Calculated properties

| formula | space group | method | remark | enthalpy of formation [eV atom⁻¹] |
|---|---|---|---|---|
| TaMoCo | I4mm | vdW-DF-cx | doubtful: it includes the strain energy of another functional's geometry | 0.10 |
| Zr2HgSn | P4/mmm | hybrid DFT (HSE06) | doubtful: it includes the strain energy of another functional's geometry | -0.36 |